DFT results

the reaction Rh(C2H4)2(Cp)* → Rh(cyclo[CCHCHCHCH])(C2H4)2* + H* on Rh(111) precovered with 12.7 H per nm² (slab cell with a surface area of 1.57 nm²) was studied in rev-vdW-DF2, where its transition-state C–H bond length for the bond being broken equals 1.56 Å, its imaginary frequency of the transition state (magnitude, rigid slab) equals 633 1/cm, its Bader charge on the adsorbate in the transition state (net) equals 0.16 e and its E_ZPE(TS) − E_ZPE(IS) equals -0.14 eV.